Relaxed structures from a DFT study of the etch step (*Ge)(*GeH)2GeH + Br(g) → (*Ge)(*GeH)2Ge• + HBr(g) (Br• taking H) on Ge(110), with one H on each top Ge atom

They can include metastable forms, forms that only their symmetry keeps from distorting, and reference structures, such as a clean host or a free molecule. Many lattices were held, and may come from another functional. Learned potentials proposed many of the starting structures, and made any amorphous part.

A slab (1 Br, 60 Ge and 24 H atoms, net moment 1 μB), relaxed in r2SCAN+rVV10 with the first 24 atoms held:
85
Lattice="11.9997 0 0 0 11.3135 0 0 0 27.5" pbc="T T F"
H 2 0.518 6
H 6 0.518 6
H 10 0.518 6
H 0 3.724 6
H 4 3.724 6
H 8 3.724 6
H 2 6.175 6
H 6 6.175 6
H 10 6.175 6
H 0 9.381 6
H 4 9.381 6
H 8 9.381 6
Ge 2 1.414 7.253
Ge 6 1.414 7.253
Ge 10 1.414 7.253
Ge 0 2.828 7.253
Ge 4 2.828 7.253
Ge 8 2.828 7.253
Ge 2 7.071 7.253
Ge 6 7.071 7.253
Ge 10 7.071 7.253
Ge 0 8.485 7.253
Ge 4 8.485 7.253
Ge 8 8.485 7.253
Ge 1.998 0 9.238
Ge 10 0 9.237
Ge 0 4.24 9.238
Ge 3.994 4.241 9.24
Ge 8.003 4.241 9.24
Ge 5.999 5.642 9.225
Ge 1.996 5.657 9.239
Ge 10.001 5.656 9.238
Ge 3.997 9.899 9.238
Ge 8 9.902 9.236
Ge 11.998 9.897 9.24
Ge 5.998 11.312 9.238
Ge 1.997 1.403 11.244
Ge 6 1.408 11.238
Ge 10.003 1.403 11.241
Ge 0 2.827 11.237
Ge 4.001 2.826 11.235
Ge 7.999 2.825 11.234
Ge 2.001 7.063 11.237
Ge 6.001 7.067 11.217
Ge 9.999 7.064 11.237
Ge 0 8.482 11.236
Ge 4.002 8.478 11.228
Ge 7.999 8.481 11.226
Ge 0.001 4.244 13.234
Ge 4.009 4.24 13.247
Ge 7.992 4.24 13.246
Ge 2.008 5.652 13.237
Ge 6.001 5.657 13.205
Ge 9.993 5.651 13.236
Ge 0.002 9.881 13.244
Ge 4.013 9.876 13.233
Ge 7.99 9.878 13.23
Ge 2.007 11.294 13.24
Ge 6.001 11.306 13.233
Ge 9.997 11.295 13.237
Ge 2.003 1.42 15.213
Ge 6.002 1.407 15.217
Ge 10.002 1.424 15.207
Ge 0.003 2.808 15.204
Ge 4.009 2.8 15.219
Ge 7.995 2.8 15.219
Ge 2.01 7.066 15.222
Ge 9.994 7.067 15.221
Ge 0.002 8.446 15.22
Ge 3.92 8.574 15.301
Ge 8.087 8.578 15.299
H 6.007 6.03 16.071
Ge 6.005 7.574 16.091
H 3.613 9.62 16.401
H 8.393 9.625 16.398
H 1.992 0.528 16.477
H 6.002 0.494 16.46
H 10.013 0.53 16.47
H 0.003 3.71 16.463
H 4.013 3.705 16.475
H 7.991 3.705 16.475
H 2.01 6.16 16.477
H 9.993 6.16 16.475
H 0.003 9.35 16.477
Br 6.007 8.056 18.4

A slab (1 Br, 60 Ge and 24 H atoms, net moment 1 μB), relaxed in r2SCAN+rVV10 with the first 24 atoms held:
85
Lattice="11.9997 0 0 0 11.3135 0 0 0 27.5" pbc="T T F"
H 2 0.518 6
H 6 0.518 6
H 10 0.518 6
H 0 3.724 6
H 4 3.724 6
H 8 3.724 6
H 2 6.175 6
H 6 6.175 6
H 10 6.175 6
H 0 9.381 6
H 4 9.381 6
H 8 9.381 6
Ge 2 1.414 7.253
Ge 6 1.414 7.253
Ge 10 1.414 7.253
Ge 0 2.828 7.253
Ge 4 2.828 7.253
Ge 8 2.828 7.253
Ge 2 7.071 7.253
Ge 6 7.071 7.253
Ge 10 7.071 7.253
Ge 0 8.485 7.253
Ge 4 8.485 7.253
Ge 8 8.485 7.253
Ge 2.001 0.003 9.239
Ge 9.999 0.003 9.239
Ge -0.001 4.245 9.236
Ge 3.999 4.245 9.236
Ge 8 4.245 9.237
Ge 1.998 5.659 9.239
Ge 6 5.658 9.24
Ge 10.001 5.66 9.239
Ge 0 9.904 9.235
Ge 4 9.9 9.234
Ge 8 9.901 9.234
Ge 6 11.312 9.235
Ge 1.997 1.413 11.238
Ge 5.999 1.416 11.232
Ge 10 1.413 11.238
Ge 3.998 2.832 11.237
Ge 7.999 2.832 11.238
Ge 11.998 2.834 11.234
Ge 1.998 7.073 11.234
Ge 6 7.072 11.235
Ge 10.002 7.074 11.234
Ge 0 8.498 11.236
Ge 3.998 8.49 11.232
Ge 8.001 8.49 11.231
Ge 2.001 0.006 13.24
Ge 9.998 0.005 13.24
Ge -0.001 4.241 13.238
Ge 4 4.251 13.229
Ge 7.999 4.251 13.229
Ge 1.992 5.665 13.237
Ge 5.999 5.666 13.244
Ge 10.006 5.665 13.236
Ge 0 9.901 13.241
Ge 3.996 9.895 13.235
Ge 8.004 9.895 13.235
Ge 6 11.305 13.242
Ge 2 1.43 15.22
Ge 6 1.445 15.195
Ge 10 1.43 15.22
Ge -0.001 2.816 15.218
Ge 3.998 2.819 15.222
Ge 8.002 2.819 15.222
Ge 1.999 7.087 15.219
Ge 5.999 7.096 15.223
Ge 9.999 7.087 15.217
Ge -0.001 8.476 15.221
Ge 3.995 8.477 15.22
Ge 8.003 8.476 15.219
H 2.005 0.526 16.476
H 9.994 0.525 16.476
H -0.001 3.723 16.473
H 4.002 3.729 16.474
H 7.999 3.73 16.474
H 2 6.18 16.473
H 6 6.186 16.477
H 9.999 6.177 16.47
H 3.99 9.392 16.465
H 8.009 9.392 16.464
H 11.998 9.38 16.478
H 6.003 0.344 17.063
Br 6.011 11.009 18.407

A slab (1 Br, 60 Ge and 24 H atoms, net moment 1 μB), relaxed in r2SCAN+rVV10 with the first 24 atoms held:
85
Lattice="11.9997 0 0 0 11.3135 0 0 0 27.5" pbc="T T F"
H 2 0.518 6
H 6 0.518 6
H 10 0.518 6
H 0 3.724 6
H 4 3.724 6
H 8 3.724 6
H 2 6.175 6
H 6 6.175 6
H 10 6.175 6
H 0 9.381 6
H 4 9.381 6
H 8 9.381 6
Ge 2 1.414 7.253
Ge 6 1.414 7.253
Ge 10 1.414 7.253
Ge 0 2.828 7.253
Ge 4 2.828 7.253
Ge 8 2.828 7.253
Ge 2 7.071 7.253
Ge 6 7.071 7.253
Ge 10 7.071 7.253
Ge 0 8.485 7.253
Ge 4 8.485 7.253
Ge 8 8.485 7.253
Ge 1.999 0.003 9.239
Ge 6 0.001 9.239
Ge 10.002 0.002 9.239
Ge -0.001 4.237 9.243
Ge 3.996 4.239 9.243
Ge 8.001 4.239 9.243
Ge 5.998 5.644 9.225
Ge 1.997 5.657 9.24
Ge 10.001 5.657 9.24
Ge 0.001 9.897 9.24
Ge 3.997 9.901 9.238
Ge 8.003 9.903 9.237
Ge 1.999 1.403 11.245
Ge 6 1.412 11.24
Ge 10.002 1.401 11.246
Ge 0 2.826 11.243
Ge 4.002 2.828 11.242
Ge 8.001 2.828 11.241
Ge 1.999 7.066 11.239
Ge 5.999 7.07 11.214
Ge 9.998 7.066 11.239
Ge -0.001 8.487 11.24
Ge 4 8.481 11.229
Ge 7.996 8.483 11.228
Ge -0.001 4.246 13.239
Ge 2.005 5.655 13.239
Ge 6 5.669 13.204
Ge 9.993 5.655 13.239
Ge -0.001 9.886 13.249
Ge 4.011 9.881 13.235
Ge 7.985 9.88 13.235
Ge 2.004 11.301 13.245
Ge 5.998 11.311 13.238
Ge 9.993 11.299 13.246
Ge 4.009 4.249 13.256
Ge 7.99 4.248 13.253
Ge 1.998 1.428 15.219
Ge 5.999 1.415 15.22
Ge 9.999 1.427 15.219
Ge 4.005 2.808 15.226
Ge 7.994 2.808 15.224
Ge 11.998 2.815 15.211
Ge 2.005 7.066 15.228
Ge 9.992 7.066 15.228
Ge 11.998 8.448 15.224
Ge 3.912 8.581 15.306
Ge 8.083 8.578 15.306
H 5.993 6.053 16.135
Ge 5.997 7.597 16.118
H 3.588 9.631 16.399
H 8.405 9.628 16.399
H 1.981 0.534 16.482
H 6 0.5 16.462
H 10.012 0.534 16.483
H 4.015 3.706 16.488
H 7.986 3.707 16.485
H 11.998 3.715 16.472
H 2.003 6.157 16.48
H 9.994 6.157 16.48
H 11.998 9.353 16.481
Br 5.998 8.128 18.415
